DFT results

## Au2 Pt1 Zn1 [I4/mmm, no. 139]
WC results
remark: doubtful: it includes the strain energy of another functional's geometry
energy of mixing ΔE_mix (reference states: PtAu3 and PtZn3, both in space group P4/mmm): -153.6 meV atom⁻¹